Calculated properties

amorphous form of InGaZnO4, O atom (of a hydroxyl; neighbours In at 2.14 Å (which has 6 O), Zn at 2.21 Å (6 O); H at 0.981 Å; 0.98 Å from the defect) at interstitial H (charge +1; as a hydroxyl; nearest metals Zn at 2.5 Å, Zn at 2.5 Å, In at 2.6 Å, In at 2.8 Å and In at 3.1 Å) by HSE06 on r²SCAN geometries (remark: such values missed their lab check; a learned potential made the glass; includes a lasting rearrangement of the glass) → oxygen-17 quadrupolar coupling C_Q 6.41 MHz, quadrupole asymmetry parameter η 0.70
bare TiN(100), reaction PhCOOH → C7H5O2* + H* (by O-H scission, with the H going to the surface's N; PhCOOH = benzoic acid), 1.16 nm² cell by r²SCAN+rVV10 (remark: this method missed its lab check on barriers; a structure isn't fully relaxed; the path was followed in a higher electronic state) → activation energy Ea referenced to the adsorbed state 0.30 eV, transition-state energy relative to the separated reactants -1.58 eV
polar Pca2₁ phase of ZrO2 with 3.12 cat.% Ca and compensating vacancies on 1.56% of O sites, 0% biaxial strain relative to the polar phase's (111) plane, lowest-energy orientation for this phase, one Zr31CaO63 SQS cell by DFT (LDA) (remark: not checked against measurements) → shortest axis of the pseudocubic unit cell 5.023 Å, middle pseudocubic lattice parameter 5.050 Å, longest pseudocubic lattice parameter 5.214 Å
Ru (space group P63/mmc), free-standing 0.94 nm diameter [2-1-10] nanowire, 14 atoms per repeat, 300 K, current along the wire by RPBE on rescaled r²SCAN geometries (remark: not checked against measurements; functionals differ widely on its moments; its moments gain little, and may vanish with more k-points) → ballistic conductance 16.1 G₀, ballistic conductance normalised to cross-sectional area 1.74 ×10¹⁵ S/m², ratio of ballistic conductance per cross-sectional area to that of the bulk 1.21, σ/σ_bulk in the constant relaxation time approximation with τ = τ_bulk 0.688